We ran r²SCAN+rVV10 on a loss peak (mostly the Si-H stretch of SiH bonded to three Si) in the infrared difference spectrum (after less before, reacting groups only, field normal to the surface, 20 cm-1 line width) of the step Ge2H6(g) → GeH3* + GeH3* (at two bonded surface atoms (bare Si and bare Ge)) on otherwise H-terminated Si(110) (cell area 1.3 nm²) (remark: not checked against measurements; the product may have lower forms) and found that its infrared intensity lost (per cell, as that of one line of the same height) is 18 km/mol.